Calculations on CaMn2O3 (Cmmm) with PBEsol+DMFT yield a maximum long-time d-shell magnetic moment in the paramagnetic phase of 4.714 μ_B and a maximum short-time (τ = 0) d-shell moment of 4.743 μ_B.